{"compound": "CoPd3", "space_group": "P4/mmm", "method": "r2SCAN meta-GGA", "interband ε2 (0.5 eV)": 63, "interband ε2 (0.75 eV)": 43, "interband ε2 (1 eV)": 46, "interband ε2 (1.25 eV)": 39, "interband ε2 (1.5 eV)": 33, "interband ε2 (2 eV)": 19}